V_O + S near the interface of a-SiO2 on a-InGaZnO4, z = 0.7 Å into amorphous InGaZnO4, with z = 0 at interface 2 by HISS (remark: one site in one model; a metastable level in HSE06; the same calculation in HSE06 missed its lab check) -> (+1/0) charge transition level above the VBM of amorphous InGaZnO4 1.64 eV